First-principles data

Li3Pm2DyTe6 (space group C2/m); r2SCAN+rVV10 shifted to the HSE06 gap; refractive index at 589 nm normal to the ab plane: 3.06; RI at 589 nm (along b): 3.31; RI at 589 nm (along a): 3.31
Y2O5C (space group Ama2, orthorhombic); r2SCAN shifted to the HSE06 gap; RI at 589 nm (along a): 1.88; RI at 589 nm (along b): 1.81; n (E ∥ c, λ = 589 nm): 1.86
GaHgSeCl (space group P3m1, trigonal); r2SCAN+rVV10 shifted to the HSE06 gap; index of refraction at 589 nm for light polarized perpendicular to the c-axis: 2.77; n (E ∥ c, λ = 589 nm): 2.59
W4CaSr3Ba8O24 (space group P-1, triclinic); r2SCAN shifted to the HSE06 gap; RI at 589 nm (vibration direction 43° from b): 2.08; n (λ = 589 nm, E at 48° to a): 2.08; refractive index n for 589 nm light polarised at 29° to the c axis: 2.09
SrTeO4 (space group I41/a); r2SCAN shifted to the HSE06 gap; index of refraction at 589 nm for light polarized perpendicular to the c-axis: 1.87; n (E ∥ c, λ = 589 nm): 1.84
C22H12Cl2 (space group P21/c); r2SCAN+rVV10 shifted to the HSE06 gap; n (λ = 589 nm, E at 33° to a): 1.44; refractive index n for 589 nm light polarised at 41° to the c axis: 2.48; RI at 589 nm (along b): 2.61
Tl4O3 (space group P21/m); r2SCAN+rVV10 shifted to the HSE06 gap; refractive index (589 nm, nearly ⊥ ab plane): 3.46; RI at 589 nm (along b): 3.52; n (λ = 589 nm, E at 7° to a): 3.68
FeMg5Cl12 (space group C2/m, monoclinic); r2SCAN+U+rVV10 shifted to the HSE06 gap; refractive index at 589 nm normal to the ab plane: 1.74; RI at 589 nm (along a): 1.77; RI at 589 nm (along b): 1.77
Y2Ag3ScS6 (space group C2/m); r2SCAN shifted to the HSE06 gap; RI at 589 nm (along b): 2.57; refractive index n for 589 nm light polarised at 16° to the c axis: 2.60; n (λ = 589 nm, E at 31° to a): 2.75
SnC5ONH4SCl (space group P-1, triclinic); r2SCAN+rVV10 shifted to the HSE06 gap; refractive index n for 589 nm light polarised at 41° to the c axis: 1.86; n (λ = 589 nm, E at 28° to a): 2.19; RI at 589 nm (vibration direction 49° from b): 2.26
WFeZn2O6 (space group P1, triclinic); r2SCAN+U shifted to the HSE06 gap; RI at 589 nm (vibration direction 49° from b): 2.37; n (λ = 589 nm, E at 21° to a): 2.52; refractive index n for 589 nm light polarised at 43° to the c axis: 2.59
Y2NaKF8 (space group Pmmm, orthorhombic); r2SCAN shifted to the HSE06 gap; RI at 589 nm (along a): 1.47; RI at 589 nm (along b): 1.46; n (E ∥ c, λ = 589 nm): 1.47
GdNpO5 (space group C2/c); r2SCAN shifted to the HSE06 gap; n (E ∥ c, λ = 589 nm): 2.11; n(589 nm) for E ⊥ bc: 2.23; RI at 589 nm (along b): 2.30
La3Cr2CmV2O12 (space group Pmm2, orthorhombic); r2SCAN+U shifted to the HSE06 gap; RI at 589 nm (along a): 2.38; RI at 589 nm (along b): 2.34; n (E ∥ c, λ = 589 nm): 2.28
BaGaNpO6 (space group P312); r2SCAN shifted to the HSE06 gap; index of refraction at 589 nm for light polarized perpendicular to the c-axis: 2.14; n (E ∥ c, λ = 589 nm): 2.02
PtCeH5 (space group Imm2, orthorhombic); r2SCAN shifted to the HSE06 gap; RI at 589 nm (along a): 3.05; RI at 589 nm (along b): 2.43; n (E ∥ c, λ = 589 nm): 2.50